crystal; space group; theory; calculated lowest direct bandgap [eV]; directionally averaged hole effective mass (harmonic mean) [m₀]
Be3MgS2Se2; R3m; hybrid DFT (HSE06); 3.787; 0.567